At the r2SCAN level, Ba2Bi2O5 in P21/c shows a 5p-projected electron count per Ba site in the occupied bands of 5.9, an occupied Ba 5p band centre relative to the VBM of -11.26 eV, a 6s-projected electron count per Bi site in the occupied bands of 1.6, an occupied Bi 6s band centre relative to the VBM of -8.44 eV, a 6p-projected electron count per Bi site in the occupied bands of 1.6 and an occupied Bi 6p band centre relative to the VBM of -3.26 eV.

According to r2SCAN, SrTcO3 in Pnma has a hole effective mass along c of 2.7 m₀, a hole mass along the a-axis of 2.7 m₀ and a hole effective mass along [010] of 3.0 m₀.

According to r2SCAN, monoclinic Co2Sb3Te in Pm has a calculated Eg (with SOC) of 0.00 eV.

According to HSE06, LiYbF4 in I41/a has a calculated bandgap of 6.7 eV.

According to r2SCAN, K2TlBO3 in Pmmn has a ΔE_hull of 42 meV/atom, a cohesive energy Ec of 4.50 eV atom⁻¹, a crystallographic density Dx of 4.63 g cm⁻³ and a formation enthalpy with spin-orbit coupling of -1.841 eV atom⁻¹.

According to r2SCAN+U, triclinic copper manganese oxide (Cu3Mn2O8) in P-1 has an EFG Vzz (Mn) of 2.33 ×10²¹ V/m², a Mn quadrupolar asymmetry parameter ηQ of 0.46, an abs(CQ) for Mn of 18.6 MHz and a maximum manganese nuclear quadrupole resonance (NQR) frequency of 5.37 MHz.

According to r2SCAN+rVV10, YPS4 in P21/c has a hole effective mass along [010] of 1.1 m₀, a valence-band hole effective mass at an angle of 13° to the reciprocal axis c* of 1.3 m₀ and an effective hole mass along a direction 13° from the a axis of 8.0 m₀.

According to r2SCAN+rVV10, monoclinic GaSbTe3 in P21/m has a 5s-projected electron count per Te site in the occupied bands of 1.8, an occupied Te 5s band centre relative to the VBM of -11.11 eV, a 5p-projected electron count per Te site in the occupied bands of 4.2 and an occupied Te 5p band centre relative to the VBM of -2.63 eV.